formula  space group  system  functional  result
InAu2Sb  R-3m  -  HSE12s  average DOS within approximately ±0.2 eV of the Fermi level 0.392 states/eV per atom; Fermi velocity averaged over the Fermi surface 12.19 10⁵ m/s
TaV2N  C2/m  (0 1 0) slab, 8.7 Å film  DFT (r2SCAN)  average DOS within approximately ±0.2 eV of the Fermi level 0.661 states/eV per atom